Calculated properties

Task: estimate the PET-OMat-S (machine-learned potential) result for neutral Se_{Mo} (site 1 of 3) in NbMo3S2Se6 (#8) (24-atom supercell, referenced to the pure elements) (remark: doubtful: it includes the strain energy of another functional's geometry).
Answer: formation energy E_f 4.93 eV

Task: estimate the r2SCAN result for neutral Va_{Ta} in Ta2NbMoSe8 (#44) (24-atom supercell, referenced to the pure elements) (remark: doubtful: it includes the strain energy of another functional's geometry).
Answer: formation energy E_f 4.09 eV

Task: estimate the HSE06 result for a neutral Al interstitial in InAlP2 (Aem2) (32-atom cell, from the pure elements) (remark: doubtful: it includes the strain energy of another functional's geometry).
Answer: formation energy E_f 3.99 eV

Q: What does r2SCAN+SOC give for neutral Va_{Ca} in SrCaZn2As3 (#2) (28-atom supercell, referenced to the pure elements) (remark: doubtful: it includes the strain energy of another functional's geometry)?
A: The formation energy E_f is 3.99 eV.

Q: What does rVV10 give for neutral Va_{Fe} in K2FeO6I (#225) (40-atom supercell, referenced to the pure elements) (remark: not the ground state; doubtful: it includes the strain energy of another functional's geometry)?
A: The formation energy E_f is 5.34 eV.

Q: What does r2SCAN give for neutral Sr_{i} in Sr3LaPd4 (#123) (32-atom supercell, referenced to the pure elements) (remark: doubtful)?
A: The formation energy E_f is 3.13 eV.

Q: What does PBEsol give for neutral Va_{Fe} (site 2 of 2) in MnFe6Ga6 (#71) (26-atom supercell, referenced to the pure elements)?
A: The formation energy E_f is 1.62 eV.

Q: What does PBEsol give for neutral Fe_{Ta} in Ba2FeTaO6 (#225) (40-atom supercell, referenced to the pure elements) (remark: not the ground state)?
A: The formation energy E_f is 6.73 eV.

Task: estimate the PBEsol result for neutral Va_{Ga} in Zr2GaN (#194) (32-atom supercell, referenced to the pure elements) (remark: doubtful).
Answer: formation energy E_f 2.84 eV

Task: estimate the HSE06 result for neutral Va_{Ba} in BaIr (#194) (supercell of 32 atoms, under barium-rich conditions) (remark: doubtful: it includes the strain energy of another functional's geometry).
Answer: formation energy E_f 3.02 eV

Task: estimate the r2SCAN result for neutral Va_{Cd} (site 4 of 4) in Cd4Zn2Se5Te (#8) (36-atom supercell, referenced to the pure elements).
Answer: formation energy E_f 3.51 eV

Q: What does PET-MAD-S 1.6 (machine-learned potential) give for neutral N_{i} in Ba4SrIn6 (#187) (33-atom supercell, referenced to the pure elements)?
A: The formation energy E_f is -0.85 eV.

Task: estimate the r2SCAN result for a neutral Al vacancy (site 3 of 3) in IrRh4Al5 (P4/mmm) (40-atom cell, from the pure elements).
Answer: formation energy E_f 2.38 eV

Q: What does BLYP give for neutral Va_{O} in Ta2VO6 (#162) (27-atom supercell, referenced to the pure elements) (remark: doubtful: it includes the strain energy of another functional's geometry)?
A: The formation energy E_f is 6.03 eV.

Task: estimate the r2SCAN result for a neutral P vacancy in BaPdP (P-6m2) (24-atom cell, from the pure elements) (remark: doubtful).
Answer: formation energy E_f 2.29 eV

Q: What does r2SCAN give for neutral Va_{V} (next to 8 V) in V2Ru (#164) (supercell of 36 atoms, under vanadium-rich conditions)?
A: The formation energy E_f is 2.44 eV.

Q: What does r2SCAN give for neutral Va_{O} (site 2 of 3) in KTaO3 (#12) (30-atom supercell, referenced to the pure elements)?
A: The formation energy E_f is 6.82 eV.

Q: What does BLYP give for neutral Li_{i} in Na2PdO3 (#12) (36-atom supercell, referenced to the pure elements) (remark: doubtful: it includes the strain energy of another functional's geometry)?
A: The formation energy E_f is -0.20 eV.

Task: estimate the SevenNet-0 (machine-learned potential) result for neutral Va_{Sb} (next to 5 La and 1 Y) in La3YSb4 (#65) (32-atom supercell, referenced to the pure elements).
Answer: formation energy E_f 2.45 eV

Task: estimate the PBEsol result for a neutral Rh interstitial in ScRh3B (Pm-3m) (35-atom cell, from the pure elements).
Answer: formation energy E_f 3.33 eV

Task: estimate the PBEsol result for neutral Ca_{Sb} (5-fold site) in Ca2MgPd4Sb3 (#115) (30-atom supercell, referenced to the pure elements).
Answer: formation energy E_f 1.20 eV

Task: estimate the r2SCAN result for neutral Va_{Co} in Ti5Mn4Co (#123) (40-atom supercell, referenced to the pure elements) (remark: doubtful).
Answer: formation energy E_f 2.20 eV

Task: estimate the PBEsol result for a neutral Mo-on-Al antisite (next to 7 Al, 3 Cu and 2 Mo) in TaMoCuAl8 (Cm) (33-atom cell, from the pure elements).
Answer: formation energy E_f 0.97 eV

Q: What does PBEsol give for neutral Va_{Cr} in FeCr2O4 (#63) (42-atom supercell, referenced to the pure elements)?
A: The formation energy E_f is 0.19 eV.

Task: estimate the r2SCAN+D3(BJ) result for neutral H_{i} in ZrTiSnS6 (#156) (36-atom supercell, referenced to the pure elements).
Answer: formation energy E_f 1.68 eV

Q: What does PET-MAD-S 1.6+D3(BJ) (machine-learned potential) give for a neutral Rh interstitial in SrRh2P2 (P3221) (30-atom cell, from the pure elements)?
A: The formation energy E_f is 0.88 eV.

Q: What does r2SCAN give for neutral Va_{Fe} in FeCo2Pt (#123) (32-atom supercell, referenced to the pure elements)?
A: The formation energy E_f is 1.99 eV.

Task: estimate the r2SCAN result for neutral Sr_{i} in Sr2GeO4 (#139) (35-atom supercell, referenced to the pure elements).
Answer: formation energy E_f 5.81 eV

Q: What does PBEsol give for neutral Va_{Mg} (site 1 of 3) in Mg3Cd5Te8 (#6) (32-atom supercell, referenced to the pure elements) (remark: doubtful)?
A: The formation energy E_f is 3.66 eV.

Task: estimate the SG4 result for neutral Ag_{Mg} in Mg2Sc2Ag3Zn (#115) (32-atom supercell, referenced to the pure elements) (remark: doubtful: it includes the strain energy of another functional's geometry).
Answer: formation energy E_f 0.45 eV

Q: What does r2SCAN give for a neutral Fe vacancy in FeNiAs (P31m) (27-atom cell, from the pure elements) (remark: not the ground state)?
A: The formation energy E_f is -0.61 eV.

Q: What does r2SCAN give for a neutral Cd interstitial in Na2CdBr4 (Cmmm) (28-atom cell, from the pure elements)?
A: The formation energy E_f is 1.49 eV.